{"compound": "cubic ordered AlSb0.75As0.25", "space_group": "P-43m", "system": "Pt_Al center, alloy with an ordered atomic arrangement", "method": "r²SCAN+rVV10", "remark": "this charge state isn't settled", "nearest-neighbor Pt-As distance (charge state -1) [Å]": 2.45, "distance of the Pt atom from the lattice site, charge -1 [Å]": 0.19}